Computed values

crystal; space group; functional; volume [Å³ per atom]
orthorhombic LaGaBiSb; C2221; r²SCAN+rVV10; 28.6
tetragonal ScTi2Ta; P4/mmm; r2SCAN; 19.5
orthorhombic LaInGaSn; Pmmm; r2SCAN; 25.6
Au2CuAl; Fm-3m; r2SCAN; 15.1
tetragonal Mg2Rh4SnGe; P4/mmm; r2SCAN; 14.7
Ba4IrAuI2; P2/m; r²SCAN+rVV10; 38.6
rhombohedral Sr2EuSbO6; R-3; r2SCAN; 14.5
U2Ir2Sn; P4/mbm; r2SCAN; 21.2
tetragonal Ba2BiCu3O6; P4/mmm; r2SCAN; 15.1
monoclinic BiP2O7; P21/c; r2SCAN; 14.8
tetragonal MgIn11; P4/mmm; r2SCAN; 25.6
monoclinic MnNbS5; P21/m; r²SCAN+rVV10; 19.2
orthorhombic Nb2CuSi2; Immm; r2SCAN; 14.5
orthorhombic Nb3Ru3Pd2; Pmmm; r2SCAN; 15.3
tetragonal Ba8Bi4O17; I4mm; r2SCAN; 18.5
orthorhombic La7Ni2S2; Imm2; r2SCAN; 27.4